DFT results

Formula, Space group, Method, Intraband plasma frequency [eV], Root-mean-square Fermi velocity [×10⁵ m/s], Bulk resistivity × electron mean free path [×10⁻¹⁶ Ω m²], Plasma frequency along the direction where it is lowest [eV], "ω_p,max [eV]", ρλ along the most favorable axis [×10⁻¹⁶ Ω m²]
GaAu2Cu2, Cmc21, r2SCAN, 5.93, 8.43, 12.3, 4.72, 6.46, 10.1
AlZn4Cu5, P4/mmm, r2SCAN, 8.31, 12.3, 9.00, 8.04, 8.44, 8.55